Computed values

DFT-LDA predicts that Al5AsSb4 (R3m, no. 160) (remark: doubtful: it includes the strain energy of another functional's geometry) has a heat of formation of -0.17 eV atom⁻¹.
DFT (r2SCAN) gives Ta2W2Ti (P-1) a density of states within about 0.4 eV of the Fermi energy of 0.992 states/eV per atom and a Γ-point frequency of the computational cell's topmost phonon branch of 268.4 cm^-1.
r2SCAN+rVV10 predicts that In2GeCl2Br2 (Immm) has a transverse elastic wave velocity in the polycrystal of 1.442 km/s and a ΘD (elastic) of 156.9 K.
hybrid DFT (HSE06) predicts that RhCu2Al3 (P4/mmm, no. 123) has a density of states within about 0.2 eV of the Fermi energy of 0.282 states/eV per atom.
DFT (r2SCAN) predicts that Sc4PdPt3Zn2 (Cm, no. 8) has an average bond length from Pd to its 10 closest atoms of 2.787 Å and an average bond length from Pt to its 10 closest atoms of 2.782 Å.
r2SCAN+SOC predicts that Ba2Au2In (Immm, no. 71) has a density of states within about 0.2 eV of the Fermi energy of 0.660 states/eV per atom.
SOGGA predicts that BaMgTe2 (Cmcm, no. 63) has a cell volume per atom of 35.1 Å3/atom.
DFT (r2SCAN) gives Sc2ZnAl (Cmmm, no. 65) a density of states within about 0.4 eV of the Fermi energy of 0.571 states/eV per atom.
SevenNet-l3i5 (machine-learned potential) predicts that Sr3In2SnGe (Imm2, no. 44) has a K0 of 34 GPa.
PET-OMat-S (machine-learned potential) gives BaZn4GeSi2 (P4/mmm, no. 123) a c44 of 48.71 GPa, a ν_VRH of 0.232, a polycrystalline longitudinal elastic wave velocity vl of 4.511 km/s, a transverse elastic wave velocity in the polycrystal of 2.665 km/s and a ΘD (elastic) of 324.0 K.
DFT-LDA gives Pb2TeBr2 (R-3m, no. 166) a directional harmonic mean hole mass ⟨1/mh*⟩⁻¹ of 0.521 m0, an isotropic shear modulus μ (Hill approximation) of 12.08 GPa, a Hill-averaged Young's modulus of 31.14 GPa, a c11 of 49.87 GPa and a c12 of 16.13 GPa.
DFT (r2SCAN) gives Nb4Ni (C2/m, no. 12) a mass per unit volume of 8.652 g/cm³, an average nearest-neighbor distance ⟨dNN⟩ of 2.691 Å, a unit cell dimension a of 13.26 Å, a b-axis lattice constant of 4.628 Å, a c-axis length of 2.716 Å and a conventional-cell β of 97.50 °.